compound & space group & method & result \\
\hline
LiAg3O2 & Ibam & r²SCAN shifted to the HSE06 gap & refractive index na at 589 nm 2.68; nb(589 nm) 2.78; refractive index at 589 nm for light polarized along c 2.77 \\
monoclinic RbKCuAs & #11 & r²SCAN+rVV10 shifted to the HSE06 gap & refractive index at 589 nm for light polarized at 33° to a 2.50; n (λ = 589 nm, E at 50° to c) 2.89; nb(589 nm) 3.26 \\
trigonal Y6ZnSi2S14 & #143 & r²SCAN shifted to the HSE06 gap & refractive index for 589 nm light polarised normal to the c axis 2.67; refractive index at 589 nm for light polarized along c 2.66 \\
monoclinic LaGa2Br5 & #15 & r²SCAN+rVV10 shifted to the HSE06 gap & n (λ = 589 nm, E at 36° to c) 2.17; nb(589 nm) 2.20; refractive index at 589 nm for light polarized at 13° to a 2.29 \\
monoclinic ordered Hg0.5Zn0.5Se & #8 & r²SCAN+rVV10 shifted to the HSE06 gap & nb(589 nm) 2.96; refractive index na at 589 nm 2.97; RI (λ = 589 nm, ⊥ ab plane) 3.05 \\
monoclinic Li2Ca2US6 & #12 & r²SCAN shifted to the HSE06 gap & RI (λ = 589 nm, ⊥ ab plane) 2.45; refractive index na at 589 nm 2.47; nb(589 nm) 2.56 \\
monoclinic C10H10N4O & #9 & r²SCAN+rVV10 shifted to the HSE06 gap & refractive index at 589 nm for light polarized at 25° to a 1.77; nb(589 nm) 1.83; n (λ = 589 nm, E at 16° to c) 1.90 \\
C14H13NOS & P21 & r²SCAN+rVV10 shifted to the HSE06 gap & n (λ = 589 nm, E at 33° to c) 1.81; refractive index at 589 nm for light polarized at 47° to a 1.83; nb(589 nm) 1.89 \\
Cu3Al2(SeO3)6 & P21/c & r²SCAN shifted to the HSE06 gap & n (λ = 589 nm, E at 36° to c) 1.93; nb(589 nm) 1.95; refractive index at 589 nm for light polarized at 30° to a 1.98 \\
BaFe2(P2O7)F2 & Pmmn & r²SCAN+U shifted to the HSE06 gap & refractive index na at 589 nm 1.68; nb(589 nm) 1.65; refractive index at 589 nm for light polarized along c 1.66 \\
orthorhombic HF & #63 & r²SCAN+rVV10 shifted to the HSE06 gap & refractive index na at 589 nm 1.31; nb(589 nm) 1.39; refractive index at 589 nm for light polarized along c 1.28 \\
orthorhombic CsCdNpSe3 & #63 & r²SCAN+rVV10 shifted to the HSE06 gap & refractive index na at 589 nm 3.03; nb(589 nm) 2.31; refractive index at 589 nm for light polarized along c 2.57 \\
monoclinic BaHf2O5 & #12 & r²SCAN shifted to the HSE06 gap & refractive index at 589 nm for light polarized at 4° to a 1.97; nb(589 nm) 1.97; refractive index at 589 nm for light polarized nearly perpendicular to the ab plane 1.99 \\
monoclinic C12H14Br2N2Zn & #15 & r²SCAN+rVV10 shifted to the HSE06 gap & n (λ = 589 nm, E at 27° to c) 1.75; nb(589 nm) 1.77; refractive index at 589 nm for light polarized at 48° to a 1.92 \\
triclinic BaYMnSe4 & #2 & r²SCAN+rVV10 shifted to the HSE06 gap & refractive index at 589 nm for light polarized at 3° to a 1.06; refractive index at 589 nm for light polarized nearly perpendicular to the ab plane 2.73; index of refraction at 589 nm along a principal axis tilted 6° from b 3.01 \\
orthorhombic KNaPo & #62 & r²SCAN shifted to the HSE06 gap + spin-orbit coupling & refractive index na at 589 nm 2.51; nb(589 nm) 2.53; refractive index at 589 nm for light polarized along c 2.60 \\
tetragonal Bi2CmO4At & #123 & r²SCAN shifted to the HSE06 gap & refractive index for 589 nm light polarised normal to the c axis 2.78; refractive index at 589 nm for light polarized along c 2.54 \\
rhombohedral Ca2LaNbO6 & #146 & r²SCAN shifted to the HSE06 gap & refractive index for 589 nm light polarised normal to the c axis 2.05; refractive index at 589 nm for light polarized along c 1.99 \\
monoclinic HgCd4Cl8 & #12 & r²SCAN+rVV10 shifted to the HSE06 gap & refractive index at 589 nm for light polarized along c 1.97; refractive index at 589 nm normal to the bc plane 1.99; nb(589 nm) 2.02 \\
rhombohedral PmAlH6 & #166 & r²SCAN shifted to the HSE06 gap & refractive index for 589 nm light polarised normal to the c axis 2.48; refractive index at 589 nm for light polarized along c 2.50 \\
monoclinic Ba5(AsO4)2(SO4)S & #6 & r²SCAN shifted to the HSE06 gap & refractive index at 589 nm for light polarized at 8° to a 1.82; refractive index at 589 nm for light polarized nearly perpendicular to the ab plane 1.82; nb(589 nm) 1.84 \\
tetragonal LiCeOTe & #129 & r²SCAN shifted to the HSE06 gap & refractive index for 589 nm light polarised normal to the c axis 2.29; refractive index at 589 nm for light polarized along c 2.23 \\
tetragonal BaFeF6 & #139 & r²SCAN+U shifted to the HSE06 gap & refractive index for 589 nm light polarised normal to the c axis 2.17; refractive index at 589 nm for light polarized along c 1.60 \\
triclinic Mn3Cr3Ti2O16 & #1 & r²SCAN+U shifted to the HSE06 gap & n (λ = 589 nm, E at 22° to c) 2.53; index of refraction at 589 nm along a principal axis tilted 52° from b 2.74; refractive index at 589 nm for light polarized at 25° to a 3.01 \\